Q: What does transition-state theory with Eckart tunneling on CCSD(T)//ωB97X-D3(BJ) give for the gas-phase ligand exchange SnH(CH3)3 + AlH3 → SnH2(CH3)2 + AlH2(CH3) (remark: not checked against measurements; its basis overbinds saddles with such heavy atoms, so the barrier is probably too low)?
A: The log10 of the rate constant in cm³ molecule⁻¹ s⁻¹ (100 °C, high-pressure limit) is -18.1, the log10 of the rate constant in cm³ molecule⁻¹ s⁻¹ (200 °C, high-pressure limit) is -17.2, the log10 of the rate constant in cm³ molecule⁻¹ s⁻¹ (300 °C, high-pressure limit) is -16.5 and the log10 of the rate constant in cm³ molecule⁻¹ s⁻¹ (400 °C, high-pressure limit) is -16.1.

Q: What does r2SCAN+rVV10 give for the reaction In-O-H* + SiCl4 → In-O-SiCl3* + HCl (next cycle's ligand exchange; following O-H* + InMe3 → O-InMe2* + CH4 and then O-InMe2* + H2O → O-InMe(OH)* + CH4 and then O-InMe(OH)* + H2O → O-In(OH)2* + CH4; the grafted In is bonded to one O and one OH of the surface) on α-cristobalite SiO2(101) with 4.9 single silanols per nm² (1.63 nm² cell) (remark: other bonds change too; the starting surface has a lower form)?
A: The highest occupied level of the slab (after the step, with any gaseous product gone, relative to vacuum) is -7.95 eV, the lowest unoccupied level of the slab (after the step, with any gaseous product gone, relative to vacuum) is -2.81 eV and the change in the cell's outward dipole (after the step, with any gaseous product gone, from the surface before the step) is -0.16 e Å.

Task: estimate the RPBE//rev-vdW-DF2 result for the dissociation of Si3H8* into SiH3SiHSiH3* and H* on the Si-terminated TaSi2(10-12) surface precovered with 11.8 Si atoms/nm² (periodic surface cell of 1.53 square nanometres) (remark: the reactant is unbound in this method, so this means little).
Answer: activation barrier from the adsorbed reactant 0.56 eV

Task: estimate the PBEsol ΔSCF on r2SCAN+rVV10 geometries result for a Cl atom (bonded to Si; one of 2 alike) of intact adsorbed SiCl4 on hydroxylated monoclinic HfO2(001), with 7.6 bridging OH per nm² (coverage 0.95 per nm²) (remark: not checked against measurements).
Answer: core-level Cl 2p3/2 binding-energy shift (relative to Cl bonded to Si in gaseous SiCl4) -1.80 eV

Task: estimate the LAK with a full core hole on r2SCAN geometries result for an O atom (neighbours In at 2.07 Å (which has 5 O), In at 2.08 Å (6 O), In at 2.08 Å (5 O)) in indium zinc oxide (amorphous, 2 In per 1 Zn) (pristine structure from quench run 5, 1 eV line broadening, absolute energy scale set by the measured peak of ZnO) (remark: not checked against measurements; a learned potential made the glass).
Answer: peak cross-section of the O K-edge absorption (1st of 4 peaks) 0.94 Mb, peak cross-section of the O K-edge absorption (2nd of 4 peaks) 0.68 Mb, peak cross-section of the O K-edge absorption (3rd of 4 peaks) 0.64 Mb and peak cross-section of the O K-edge absorption (4th of 4 peaks) 0.36 Mb

Q: What does LAK on r2SCAN geometries give for an O atom (bonded to 2 Ga and 1 Zn at 1.84 to 1.94 Å) in amorphous Ga-Zn oxide (Ga:Zn = 2:1) (defect-free, quenched sample 3) (remark: such values missed their lab check; a learned potential made the glass)?
A: The quadrupole coupling C_Q of ¹⁷O is 5.80 MHz.

Task: estimate the r²SCAN result for an O atom (bonded to 1 In, 2 Ga and 1 Zn; to 2 Ga and 1 Zn without the defect; 2.00 Å from the defect) at an O vacancy with one H 3.3 Å away (charge -1; as H on metal; the missing O was bonded to 2 Ga and 1 Zn; the metals nearest to the vacant site are In at 1.5 Å, Ga at 1.8 Å, Zn at 2.1 Å, In at 3.2 Å and Ga at 3.3 Å) in In-Ga-Zn oxide (amorphous, 1:2:1 metal atomic ratio) (remark: such values missed their lab check; a learned potential made the glass; metals trap two of the electrons, and in HSE06 such forms are almost never as stable as charge +1).
Answer: quadrupole coupling C_Q of ¹⁷O 3.43 MHz and field-gradient asymmetry η 0.62

Task: estimate the ωB97X-D3(BJ) result for gaseous SnCl4(PH3)⁻ (doublet, in loosely held pieces, anion of: tetrachloro(phosphine)tin).
Answer: Hirshfeld charge on the Sn atom 0.34 e, least positive Hirshfeld charge on one Cl atom -0.36 e, most positive Hirshfeld charge on one Cl atom -0.30 e, Hirshfeld spin population on the Sn atom 0.40, lowest Hirshfeld spin population on one Cl atom 0.08 and highest Hirshfeld spin population on one Cl atom 0.22

Task: estimate the r²SCAN result for the point defect Ca_Mo in cubic trimolybdenum silicide (Mo3Si) (Pm-3n, #223).
Answer: Bader charge of Ca 1.00 e, magnetic moment of Ca 0 μB, relaxation volume 6.5 Å³, shortest Ca-Mo distance 2.47 Å and shortest Ca-Si distance 2.77 Å

Task: estimate the HSE06 result for the (Al_Zr–W_Hf) defect complex in ordered Hf0.5Zr0.5O2 (Pc, #7) (polar orthorhombic phase, Hf and Zr in alternate (001) planes, charge -2, spin 3/2, about C1 symmetry, nucleus: Hf with 7 O at 2.05 to 2.23 Å, 3.44 Å from the atom with the most spin) (remark: hardly checked against measurements for such a metal; the isotropic part lacks core polarization).
Answer: principal ¹⁷⁷Hf hyperfine value (smallest in size) 5.07 MHz, principal ¹⁷⁷Hf hyperfine value (middle in size) 5.35 MHz and principal ¹⁷⁷Hf hyperfine value (largest in size) 5.91 MHz

Task: estimate the r2SCAN+rVV10//rev-vdW-DF2 result for CoCl2 on Si-terminated CoSi2(111) with 10.8 H atoms per nm² preadsorbed (periodic surface cell of 1.12 square nanometres) (remark: the same calculation in rev-vdW-DF2 missed its lab check on clean surfaces).
Answer: adsorption energy (negative if bound) -2.98 eV and change in adsorption energy from the clean surface (positive if weaker) 0.01 eV

Task: estimate the HSE06 on r2SCAN geometries result for an O atom (bonded to 3 In and 1 Ga; 3.76 Å from the defect) at interstitial H (charge -1; as a hydroxyl; nearest metals Zn at 2.6 Å, In at 2.8 Å, Ga at 2.8 Å, In at 2.8 Å and Zn at 2.9 Å) in In-Ga-Zn oxide (amorphous, 3:1:2 metal atomic ratio) (remark: such values missed their lab check; a learned potential made the glass; it may ionize in a larger cell; metals trap two of the electrons, and in HSE06 such forms are almost never as stable as charge +1).
Answer: quadrupole coupling C_Q of ¹⁷O -2.73 MHz

Q: What does rev-vdW-DF2 give for ZrSSe(Se-Zr-S)/SnSe2, halfway between AbC AbC and AbC BcA, ZrSSe on top and its atoms listed from the bottom (sites labeled bottom to top, uppercase for anions and lowercase for cations, strained to the same lattice parameter) (remark: not checked against measurements; sensitive to the choice of valence shells)?
A: The energy relative to AbC AbC stacking is 25.86 meV per unit cell and the interlayer spacing between the facing atomic planes is 3.127 Å.

Q: What does PBEsol on r2SCAN geometries give for the point defect Fe_W in hexagonal tungsten carbide (WC) (P-6m2, #187) (remark: not checked against measurements)?
A: The solution energy (against bulk Fe and bulk W) is 1.92 eV.

Q: What does r²SCAN give for an O atom (bonded to 2 In and 2 Zn; 3.78 Å from the defect) at interstitial H (charge +1; as a hydroxyl; nearest metals Zn at 2.5 Å, Zn at 2.5 Å, In at 2.6 Å, In at 2.7 Å and In at 2.8 Å) in In-Ga-Zn oxide (amorphous, 1:3:2 metal atomic ratio) (remark: such values missed their lab check; a learned potential made the glass)?
A: The quadrupole coupling C_Q of ¹⁷O is 3.57 MHz and the field-gradient asymmetry η is 0.54.

Q: What does HSE06 give for N on O's site near the interface of amorphous Al2O3 on amorphous InGaZn4O7 (1.0 Å into the amorphous InGaZn4O7 from interface 1, at a site bonded to 1 Al + 2 Ga + 1 Zn, Fermi level at the VBM of amorphous InGaZn4O7, against N2 molecules and O2 molecules) (remark: one site in one model; a nearby site is lower; a lower state of another sort isn't counted; includes a wider rearrangement of the stack; not converged with the cell's size; an unsure charge correction; not checked against measurements)?
A: The formation energy (charge +5) is -1.25 eV.

Task: estimate the r2SCAN-D4//ωB97X-D3(BJ) result for the gas-phase dissociative ionization e⁻ + BMe3(thf) → BMe2(thf)⁺ + CH3 + 2 e⁻ (thf: tetrahydrofuran) (remark: not checked against measurements).
Answer: thermochemical threshold energy at 0 K 7.82 eV

Task: estimate the binary-encounter-Bethe (BEB) theory on G0W0 levels//ωB97X-D3(BJ) result for gaseous C2Cl4 (name: tetrachloroethylene) (remark: not checked against measurements).
Answer: total electron-impact ionization cross section at 70 eV 16.9 Å², total electron-impact ionization cross section at 100 eV 16.3 Å², total electron-impact ionization cross section at 200 eV 12.6 Å², total electron-impact ionization cross section at 500 eV 7.27 Å² and total electron-impact ionization cross section at 1000 eV 4.37 Å²

Q: What does HSE06 on r2SCAN+rVV10 geometries give for polar orthorhombic (Pca21) Hf0.5Zr0.5O2 ((011) film at -2% biaxial strain, one quasi-random Hf16Zr16O64 cell, uniform polarization reversal with the polar and spacer layers swapping roles) (remark: not checked against measurements)?
A: The switching barrier is 47.9 meV per formula unit.

Task: estimate the ωB97M-V/SMD//B3LYP-D4 result for the intermediate in the aqueous cleavage of the Si-N bond of Si(OSiH3)2(NH2)-NHSiH3 (a cluster model of silicon oxynitride) by OH⁻ with N(CH3)4⁺ (3 further explicit waters, etchant at 1 mol/L, its parts already together, associative path; at this point: adduct).
Answer: Si-N Wiberg bond order (bond to the leaving group) 0.74, intrinsic atomic orbital charge on the central Si 1.76 e and intrinsic atomic orbital charge on the leaving N -1.17 e

Task: estimate the r2SCAN ΔSCF on r2SCAN+rVV10 geometries result for a Cl atom (bonded to 2 Ir of the surface) of reacted SiMe2Cl2 (split into C2H6ClSi (on Ir and O) and Cl (on Ir)) on Ir(111) surface with a 1/4 ML (2×2) oxygen overlayer in fcc hollow sites (coverage 0.98 × 10¹⁴ cm⁻²) (remark: its lab check passed, but had no case like this; other products may be lower).
Answer: core-level Cl 2p3/2 binding energy (from the Fermi level, calibrated to one measured line) 198.14 eV

Task: estimate the r²SCAN result for a free-standing 1.5 nm diameter [100] nanowire of tetragonal Os2Al3 (I4/mmm, #139) (40-atom Al24Os16 repeat unit) (remark: magnetic here, unlike the bulk, perhaps spuriously).
Answer: mean change in bond length on relaxing from the ideal cut -0.8 % and largest distance between nuclei across the wire 14.5 Å

Q: What does harmonic transition-state theory on r2SCAN+rVV10//rev-vdW-DF2 give for the reaction Rh(acac)(CO)2* → Rh(acac)(CO)* + CO* on Rh(211) precovered with 1.7 acac per nm² (1.78 nm² cell, acac: acetylacetonate) (remark: the same calculation in rev-vdW-DF2 missed its lab check on clean surfaces' barriers; any barrier to entering the layer is left out; the slab's lower magnetic state isn't used; may be too fast, as any rise to the separated fragments isn't counted)?
A: The log10 of the reaction probability per collision from the gas (300 °C, if the layer doesn't block it) is 0.0.

Q: What does r2SCAN+rVV10 with HSE06 band edges give for Bi on In's site in In3AlAs4 (P-43m) (an ordered alloy) (remark: spin-orbit coupling matters here, and is left out)?
A: The transition level above valence band (+1/0) is 0.68 eV and the transition level below conduction band (+1/0) is 0.36 eV.